Calculated properties

C9H10CoO9 [P-1] was studied in r²SCAN+U+rVV10, where its per-atom electron population of the occupied O(2p) states equals 4.8 and its VBM-referenced center of mass of the occupied O 2p partial DOS equals -4.26 eV. Within r2SCAN, Li2PbGeSe4 [Cm] is found to have a per-atom electron population of the occupied Pb(6s) states of 1.9, a VBM-referenced center of mass of the occupied Pb 6s partial DOS of -7.28 eV, a per-atom electron population of the occupied Pb(6p) states of 1.5, a per-atom electron population of the occupied Ge(4s) states of 1.3, a VBM-referenced center of mass of the occupied Ge 4s partial DOS of -9.31 eV and a per-atom electron population of the occupied Ge(4p) states of 2.3. Within r2SCAN, FeNi6Cu [P4/mmm] is found to have a per-atom electron population of the occupied Fe(3d) states of 6.6, an occupied Fe 3d band centre relative to EF of -3.58 eV, a per-atom electron population of the occupied Ni(3d) states of 8.8, an occupied Ni 3d band centre relative to EF of -2.19 eV, a per-atom electron population of the occupied Cu(3d) states of 9.7 and an occupied Cu 3d band centre relative to EF of -3.06 eV. VCl2F [C2/m] was studied in r²SCAN+U+rVV10, where its per-atom electron population of the occupied V(3d) states equals 3.1, its VBM-referenced center of mass of the occupied V 3d partial DOS equals -1.86 eV, its per-atom electron population of the occupied Cl(3p) states equals 5.4, its VBM-referenced center of mass of the occupied Cl 3p partial DOS equals -2.52 eV, its per-atom electron population of the occupied F(2p) states equals 5.6 and its VBM-referenced center of mass of the occupied F 2p partial DOS equals -5.26 eV. AgGaGe2O6 [C2/c] was studied in r2SCAN, where its per-atom electron population of the occupied Ag(4d) states equals 9.9, its VBM-referenced center of mass of the occupied Ag 4d partial DOS equals -1.53 eV, its per-atom electron population of the occupied Ga(4s) states equals 0.5, its VBM-referenced center of mass of the occupied Ga 4s partial DOS equals -7.40 eV, its per-atom electron population of the occupied Ga(4p) states equals 0.8 and its VBM-referenced center of mass of the occupied Ga 4p partial DOS equals -4.92 eV. Sc6MnIn2 [P-62m] was studied in r2SCAN, where its per-atom electron population of the occupied In(5p) states equals 2.8 and its occupied In 5p band centre relative to EF equals -1.87 eV. Within r2SCAN, BaSrMg2F8 [I-4] is found to have a per-atom electron population of the occupied Ba(5p) states of 5.9, a VBM-referenced center of mass of the occupied Ba 5p partial DOS of -7.80 eV, a per-atom electron population of the occupied F(2p) states of 5.8 and a VBM-referenced center of mass of the occupied F 2p partial DOS of -0.93 eV. Within r2SCAN, Zr4AuGaN2 [P-6m2] is found to have a per-atom electron population of the occupied Ga(4p) states of 2.2, an occupied Ga 4p band centre relative to EF of -2.25 eV, a per-atom electron population of the occupied N(2p) states of 4.1 and an occupied N 2p band centre relative to EF of -5.21 eV. CaIr4Si3 [P4/mmm] was studied in r2SCAN, where its per-atom electron population of the occupied Ir(5d) states equals 8.2, its occupied Ir 5d band centre relative to EF equals -3.07 eV, its per-atom electron population of the occupied Si(3p) states equals 2.9 and its occupied Si 3p band centre relative to EF equals -4.38 eV. Within r2SCAN, MoNi12Cu3 [P4/mmm] is found to have a per-atom electron population of the occupied Mo(4d) states of 5.4, an occupied Mo 4d band centre relative to EF of -3.67 eV, a per-atom electron population of the occupied Ni(3d) states of 8.8, an occupied Ni 3d band centre relative to EF of -2.05 eV, a per-atom electron population of the occupied Cu(3d) states of 9.7 and an occupied Cu 3d band centre relative to EF of -2.93 eV. Zr3SnB [Cmcm] was studied in r2SCAN, where its per-atom electron population of the occupied B(2p) states equals 2.6 and its occupied B 2p band centre relative to EF equals -1.92 eV. Within r2SCAN, La2Rh3In [R-3m] is found to have a per-atom electron population of the occupied La(5d) states of 2.1, an occupied La 5d band centre relative to EF of -2.55 eV, a per-atom electron population of the occupied La(4f) states of 0.2, an occupied La 4f band centre relative to EF of -1.90 eV, a per-atom electron population of the occupied Rh(4d) states of 8.4 and an occupied Rh 4d band centre relative to EF of -2.27 eV. Within r2SCAN, TiNb5Ru10B4 [P4/m] is found to have a per-atom electron population of the occupied B(2p) states of 2.4 and an occupied B 2p band centre relative to EF of -4.60 eV. VCrFeAl [F-43m] was studied in r2SCAN, where its per-atom electron population of the occupied V(3d) states equals 3.9, its occupied V 3d band centre relative to EF equals -2.35 eV, its per-atom electron population of the occupied Cr(3d) states equals 5.2, its occupied Cr 3d band centre relative to EF equals -2.32 eV, its per-atom electron population of the occupied Fe(3d) states equals 6.9 and its occupied Fe 3d band centre relative to EF equals -2.38 eV. Within r2SCAN, Ba3Au2 [R-3c] is found to have a per-atom electron population of the occupied Ba(5p) states of 6.0, an occupied Ba 5p band centre relative to EF of -14.50 eV, a per-atom electron population of the occupied Au(5d) states of 9.9 and an occupied Au 5d band centre relative to EF of -4.77 eV. Within r2SCAN, YSc2Zr [Amm2] is found to have a per-atom electron population of the occupied Y(4d) states of 2.3, an occupied Y 4d band centre relative to EF of -1.01 eV, a per-atom electron population of the occupied Sc(3d) states of 1.8, an occupied Sc 3d band centre relative to EF of -0.82 eV, a per-atom electron population of the occupied Zr(4d) states of 3.1 and an occupied Zr 4d band centre relative to EF of -0.94 eV. Within r2SCAN, Ce2PmSm3N6 [C2/m] is found to have a per-atom electron population of the occupied Sm(5d) states of 1.5, an occupied Sm 5d band centre relative to EF of -2.80 eV, a per-atom electron population of the occupied N(2p) states of 4.0 and an occupied N 2p band centre relative to EF of -2.76 eV. Within r²SCAN+U, CsPuF5 [C2/c] is found to have a per-atom electron population of the occupied F(2p) states of 5.5 and a VBM-referenced center of mass of the occupied F 2p partial DOS of -3.08 eV. RhCu4Zn [C2/m] was studied in r2SCAN, where its per-atom electron population of the occupied Rh(4d) states equals 8.7, its occupied Rh 4d band centre relative to EF equals -2.30 eV, its per-atom electron population of the occupied Cu(3d) states equals 9.8, its occupied Cu 3d band centre relative to EF equals -2.95 eV, its per-atom electron population of the occupied Zn(3d) states equals 10 and its occupied Zn 3d band centre relative to EF equals -7.49 eV. C18H12Cl2N2O4 [P-1] was studied in r²SCAN+rVV10, where its per-atom electron population of the occupied N(2p) states equals 3.0, its VBM-referenced center of mass of the occupied N 2p partial DOS equals -7.08 eV, its per-atom electron population of the occupied Cl(3p) states equals 5.1 and its VBM-referenced center of mass of the occupied Cl 3p partial DOS equals -3.75 eV. Within r²SCAN+U, LiMnPu2O8 [Cmmm] is found to have a per-atom electron population of the occupied Mn(3d) states of 4.8, a VBM-referenced center of mass of the occupied Mn 3d partial DOS of -3.85 eV, a per-atom electron population of the occupied Pu(6d) states of 1.5, a VBM-referenced center of mass of the occupied Pu 6d partial DOS of -3.86 eV, a per-atom electron population of the occupied Pu(5f) states of 4.7 and a VBM-referenced center of mass of the occupied Pu 5f partial DOS of -2.04 eV. GdAg2 [I4/mmm] was studied in r2SCAN, where its per-atom electron population of the occupied Gd(5d) states equals 2.4, its occupied Gd 5d band centre relative to EF equals -2.24 eV, its per-atom electron population of the occupied Gd(4f) states equals 7.0, its occupied Gd 4f band centre relative to EF equals -5.81 eV, its per-atom electron population of the occupied Ag(4d) states equals 9.7 and its occupied Ag 4d band centre relative to EF equals -5.15 eV. Ca2ScRh7P3 [I-4m2] was studied in r2SCAN, where its per-atom electron population of the occupied Sc(3d) states equals 1.8, its occupied Sc 3d band centre relative to EF equals -2.33 eV, its per-atom electron population of the occupied Rh(4d) states equals 8.4, its occupied Rh 4d band centre relative to EF equals -2.55 eV, its per-atom electron population of the occupied P(3p) states equals 3.6 and its occupied P 3p band centre relative to EF equals -4.61 eV. RbAg4Br7 [Immm] was studied in r²SCAN+rVV10, where its per-atom electron population of the occupied Rb(4p) states equals 6.0, its occupied Rb 4p band centre relative to EF equals -9.92 eV, its per-atom electron population of the occupied Ag(4d) states equals 9.8, its occupied Ag 4d band centre relative to EF equals -3.14 eV, its per-atom electron population of the occupied Br(4p) states equals 5.5 and its occupied Br 4p band centre relative to EF equals -2.41 eV. Within r²SCAN+rVV10, RbYCdCl6 [P-31c] is found to have a per-atom electron population of the occupied Rb(4p) states of 6.0, a VBM-referenced center of mass of the occupied Rb 4p partial DOS of -8.08 eV, a per-atom electron population of the occupied Y(4d) states of 1.6, a per-atom electron population of the occupied Cd(4d) states of 10, a VBM-referenced center of mass of the occupied Cd 4d partial DOS of -6.14 eV and a per-atom electron population of the occupied Cl(3p) states of 5.6. HfZrCoCu [Amm2] was studied in r2SCAN, where its per-atom electron population of the occupied Cu(3d) states equals 9.6 and its occupied Cu 3d band centre relative to EF equals -3.91 eV. Within r2SCAN, SrMgNi2In4 [Amm2] is found to have a per-atom electron population of the occupied Ni(3d) states of 9.0, an occupied Ni 3d band centre relative to EF of -1.53 eV, a per-atom electron population of the occupied In(5s) states of 1.2, an occupied In 5s band centre relative to EF of -5.70 eV, a per-atom electron population of the occupied In(5p) states of 2.5 and an occupied In 5p band centre relative to EF of -2.86 eV. BaAu2Bi2 [I4/mmm] was studied in r²SCAN+rVV10, where its per-atom electron population of the occupied Bi(6p) states equals 3.5 and its occupied Bi 6p band centre relative to EF equals -2.99 eV. C7H6Cl3NO [P212121] was studied in r²SCAN+rVV10, where its per-atom electron population of the occupied N(2p) states equals 3.1, its VBM-referenced center of mass of the occupied N 2p partial DOS equals -5.26 eV, its per-atom electron population of the occupied Cl(3p) states equals 5.0 and its VBM-referenced center of mass of the occupied Cl 3p partial DOS equals -3.16 eV. C9H5FN2O3 [P21/c] was studied in r²SCAN+rVV10, where its per-atom electron population of the occupied N(2p) states equals 2.5, its VBM-referenced center of mass of the occupied N 2p partial DOS equals -5.11 eV, its per-atom electron population of the occupied F(2p) states equals 5.3 and its VBM-referenced center of mass of the occupied F 2p partial DOS equals -5.51 eV. Within r²SCAN+rVV10, C20H30Se [C2] is found to have a per-atom electron population of the occupied C(2p) states of 3.2, a per-atom electron population of the occupied H(1s) states of 0.7, a VBM-referenced center of mass of the occupied H 1s partial DOS of -5.17 eV, a per-atom electron population of the occupied Se(4p) states of 4.1 and a VBM-referenced center of mass of the occupied Se 4p partial DOS of -1.78 eV. RaPa2N4 [Fd-3m] was studied in r2SCAN, where its per-atom electron population of the occupied Pa(6d) states equals 2.0, its VBM-referenced center of mass of the occupied Pa 6d partial DOS equals -2.22 eV, its per-atom electron population of the occupied Pa(5f) states equals 1.6, its VBM-referenced center of mass of the occupied Pa 5f partial DOS equals -0.88 eV, its per-atom electron population of the occupied N(2p) states equals 3.9 and its VBM-referenced center of mass of the occupied N 2p partial DOS equals -1.35 eV.